First-principles data

| crystal | system | method | remark | result |
|---|---|---|---|---|
| anatase TiO2:Ga,Ta (1 Ga and 1 Ta at Ti sites, 16-formula-unit cell) | lowest-energy configuration found, zero stress, space group Pmm2, ideal anatase axes a ≤ b | DFT (LDA) | not checked against measurements; includes local shifts around the defects | mean polar displacement of Ti along a 0.000 Å; mean polar displacement of Ti along b 0.000 Å; mean polar displacement of Ti along c 0.002 Å; ionic polarization from formal charges 0.3 μC/cm² |
| rutile TiO2 supercell (12 formula units) containing 2 oxygen vacancies and 4 Al substituting for Ti | one quasi-random cell, stress-free, space group Pm, the ideal rutile cell's axes a ≤ b | DFT (LDA) | not checked against measurements; undoped rutile TiO2 comes out much too soft; includes local shifts around the defects | mean polar displacement of Ti along a 0.024 Å; mean polar displacement of Ti along b 0.024 Å; mean polar displacement of Ti along c 0.042 Å; ionic polarization from formal charges 4.1 μC/cm² |
| perovskite (SrTiO3)_4 containing 1 substitutional Zr at Ti positions | (111)-oriented film under +2% biaxial strain, space group P1, pseudocubic axes with a ≤ b ≤ c | DFT-PBEsol | not checked against measurements; for one orientation of the dopants; omits the quantum motion that keeps real SrTiO3 non-polar; includes local shifts around the defects | mean polar displacement of Ti along a 0.076 Å; mean polar displacement of Ti along b 0.075 Å; mean polar displacement of Ti along c 0.104 Å |
| anatase (TiO2)_8 containing 3 substitutional Sn at Ti positions | one special quasirandom structure, stress-free, space group P2, axes of the ideal anatase cell ordered a ≤ b | DFT-PBEsol | not checked against measurements; includes local shifts around the defects | mean polar displacement of Ti along a 0.002 Å; mean polar displacement of Ti along b 0.002 Å; mean polar displacement of Ti along c 0.000 Å; ionic polarization from formal charges 0.2 μC/cm² |
| TiO2:Te (rutile, 2 Te_Ti in 8 f.u.) | stress-free monoclinic Cm structure, one SQS configuration, indexed on the ideal rutile cell with a ≤ b | DFT (LDA) | not checked against measurements; undoped rutile TiO2 comes out much too soft; includes local shifts around the defects | mean polar displacement of Ti along a 0.015 Å; mean polar displacement of Ti along b 0.015 Å; mean polar displacement of Ti along c 0.101 Å |
| anatase TiO2 with 1 Sn for Ti in 8 formula units | (101) film at +2% biaxial strain, space group Cm, the ideal anatase cell's axes | r2SCAN+rVV10 | not checked against measurements; includes local shifts around the defects | mean polar displacement of Ti along a 0.005 Å; mean polar displacement of Ti along b 0.000 Å; mean polar displacement of Ti along c 0.003 Å; ionic polarization from formal charges 0.9 μC/cm² |
| CaTiO3 in its perovskite form | (001)-oriented Pm film, misfit strain um = -3%, pseudocubic lattice vectors ordered a ≤ b | r2SCAN+rVV10 | not checked against measurements | mean polar displacement of Ti along a 0.002 Å; mean polar displacement of Ti along b 0.000 Å; mean polar displacement of Ti along c 0.130 Å |
| perovskite (SrTiO3)_4 containing 1 substitutional Ba at Sr positions | (001)-oriented Pm film, misfit strain um = +3%, pseudocubic lattice vectors ordered a ≤ b | DFT-PBEsol | not checked against measurements; for one orientation of the dopants; omits the quantum motion that keeps real SrTiO3 non-polar; includes local shifts around the defects | mean polar displacement of Ti along a 0.158 Å; mean polar displacement of Ti along b 0.158 Å; mean polar displacement of Ti along c 0.000 Å |